DFT results

At the revPBE level, rorisite (CaFCl) [P4/nmm] (+1.2% biaxial strain in the (100) plane) shows a mean electron effective mass of 0.75 electron masses.
According to DFT (r2SCAN), HfWSiPd [Pmmm] has a calculated band gap of 0.00 eV.
According to SCAN, TiNbCl6 [Fm-3m] (remark: doubtful: it includes the strain energy of another functional's geometry) has a formation energy of -1.43 eV per atom.
At the WC level, ordered Ga0.75Al0.25N [P3m1] shows a mean electron effective mass of 0.21 electron masses.